a free-standing (01-12) film of 8 cation layers cut from α (corundum, R-3c) Al2O3, indexed on a 4.8 × 4.8 × 13.0 Å cell, with 1 × (O replaced by 2 F) on each face per 24 Å² cell / r2SCAN+rVV10 (remark: not checked against measurements) / surface stress component parallel to the 4.75 Å lattice vector (positive = tensile) 1.37 N/m / surface stress σs perpendicular to the 4.75 Å cell vector (negative if compressive) 2.24 N/m / unsigned shear surface stress along the cell's 4.75 Å side 0.01 N/m
a free-standing (101) film of 6 cation layers cut from rutile (P42/mnm) SnO2, bare / r2SCAN+rVV10 (remark: not checked against measurements) / surface stress component parallel to the 4.75 Å lattice vector (positive = tensile) 3.05 N/m / surface stress σs perpendicular to the 4.75 Å cell vector (negative if compressive) 3.31 N/m / unsigned shear surface stress along the cell's 4.75 Å side 0.00 N/m